## amorphous indium gallium oxide with an atomic In:Ga ratio of 1:2, In atom (with a share of the trapped electrons; neighbours O at 2.15, 2.21, 2.22 and 2.33 Å; nearest metal Ga at 2.58 Å; 1.54 Å from the defect) at an O vacancy with one H 3.6 Å away (charge -1; as H on metal; the missing O was bonded to 1 In and 2 Ga; the metals nearest to the vacant site are In at 1.5 Å, Ga at 1.7 Å, In at 2.5 Å, Ga at 3.0 Å and Ga at 3.3 Å)
HSE06 on r2SCAN geometries results
remark: such values missed their lab check, which had only other elements; a learned potential made the glass; metals trap two of the electrons, and in HSE06 such forms are almost never as stable as charge +1; the sign means little, as η is near 1
quadrupole coupling C_Q of ¹¹⁵In: -312 MHz
field-gradient asymmetry η: 0.91

## H-covered diamond(001)-2×1, neutral Sn atom on C's site, 1.01 nm² cell
RPBE//r2SCAN+rVV10 results
remark: r2SCAN+rVV10 missed its lab check; includes a rearrangement of the surface
segregation energy from the ninth atomic layer to the top atomic layer (negative if favourable): -9.62 eV
segregation energy from the ninth atomic layer to the second atomic layer (negative if favourable): -6.39 eV
segregation energy from the ninth atomic layer to the third atomic layer (between the dimer rows) (negative if favourable): -3.62 eV
segregation energy from the ninth atomic layer to the third atomic layer (under a dimer row) (negative if favourable): -0.70 eV
segregation energy from the ninth atomic layer to the fourth atomic layer (between the dimer rows) (negative if favourable): -2.21 eV
segregation energy from the ninth atomic layer to the fourth atomic layer (under a dimer row) (negative if favourable): 1.26 eV

## β-silicon nitride, antisite Si on the N sublattice next to B at the Si position (Si_N–B_Si), charge +1, spin 1/2, on the N site with 3 Si at a mean 1.73 Å, about C1 symmetry, nucleus: N with 1 B at 1.55 Å and 2 Si at 1.74 to 1.75 Å, 2.54 Å from the atom with the most spin
HSE06 results
isotropic ¹⁴N hyperfine coupling a: 22.0 MHz
axial ¹⁴N hyperfine coupling b (A∥ = a + 2b): 6.32 MHz
quadrupole coupling eQVzz/h of ¹⁴N: -1.99 MHz
field-gradient asymmetry η: 0.47
net spin on the atom (in its Voronoi cell): 0.120 electrons
net s spin on the atom (in its PAW sphere): 0.008 electrons

## H2* + Br* → HBr* + H* on Si-terminated HfSi(210) (axes b < c < a)
r2SCAN+rVV10//rev-vdW-DF2 results
remark: the same calculation in rev-vdW-DF2 missed its lab check; probably too high; no saddle, and the path may rise further
energy of the proposed path's top above the separately adsorbed reactants: 2.16 eV